* Al2Lu [Fd-3m], antisite disorder, long-range order parameter 0.76, where 1 is ordered and 0 random: DFT-PBEsol smallest nearest-neighbour separation between lutetium atoms 2.80 Å, minimum Lu–Al nearest-neighbor distance 2.75 Å, smallest nearest-neighbour separation between aluminum atoms 2.56 Å
* Al3Lu [Pm-3m], randomly placed Lu vacancies, 5.8 per 100 lattice sites, or 23% of the Lu sites: DFT-PBEsol smallest nearest-neighbour separation between lutetium atoms 4.00 Å, minimum Lu–Al nearest-neighbor distance 2.84 Å, smallest nearest-neighbour separation between aluminum atoms 2.71 Å
* LuSi (lutetium monosilicide) [Cmcm], randomly distributed Lu vacancies, 6.2 defects per 100 lattice sites, i.e. 12% of the Lu sublattice: DFT-PBEsol smallest nearest-neighbour separation between lutetium atoms 3.37 Å, minimum Lu–Si nearest-neighbor distance 2.80 Å, smallest nearest-neighbour separation between silicon atoms 2.36 Å